Computed values

Formula, Symmetry, Theory, Bulk modulus [GPa]
In4Bi3Sb, I4mm, PBEsol, 41